First-principles data

- Cu₇Ge (space group Fm3̄m, #225), Bi_Ge, 1-in-4 replacement: r²SCAN+SOC (remark: doubtful) substitution energy E_sub 1.85 eV